With r2SCAN ΔSCF, we obtain for a Zn atom (neighbours O at 1.92, 1.93 and 2.02 Å; H at 1.87 Å; nearest metal Ga at 2.93 Å; 1.87 Å from the defect) at an O vacancy holding one H (charge +1; as H on metal; the missing O was bonded to 2 In and 2 Zn; nearest metals Zn at 1.9 Å, In at 2.0 Å, In at 2.4 Å, Zn at 2.5 Å and Zn at 3.8 Å) in InGaZnO$_4$ (amorphous) (remark: not checked against measurements; a learned potential made the glass; without the cell's charged background, about 0.2 eV higher per unit of positive charge) a ΔE$_B$(Zn 2p) with respect to the pristine-film Zn average of 0.21 eV.